Computed values

Formula & Space group & System & Theory & Remark & Surface energy σ [J/m²] \\
\hline
CdGaSbTe & R3m & (01-15) surface & r2SCAN+rVV10 & may be polar & 0.6 \\